When interstitial F at the perfect screw dislocation in Si in Fd-3m (Burgers vector 1/2⟨110⟩, line along ⟨110⟩, core structure: glide set, reconstructed with a double period, one defect per 15.4 Å of line) is calculated with r²SCAN, the nearest-neighbor distance of F at the dislocation core, charge state +1 is 1.86 Å, the Löwdin Q(F), core site, charge state +1 is -0.42 e, the distance from the dislocation core center to the most stable site, q = +1 is 0.4 Å and the excess Voronoi volume of its most stable site in the clean dislocation core, for charge state +1 is 2.9 %.